Simulation summary

Ta2VFe2Co (C2/m) was studied in GGA-PBEsol, where its magnetic moment per atom equals 0.11 μ_B/atom. PdNi5 intermetallic (#187) was studied in LDA, where its magnetic moment per atom equals 0.56 μ_B/atom. Fe2YGeSi (#107) (+1.5% biaxial strain in the (001) plane) was studied in mBEEF (remark: doubtful: it relaxed to a cell whose proportions differ from the given one's by over 8%), where its magnetic moment per atom equals 1.00 μ_B/atom. FeCo2Sn4 intermetallic (#139) was studied in WC, where its magnetic moment per atom equals 0.26 μ_B/atom.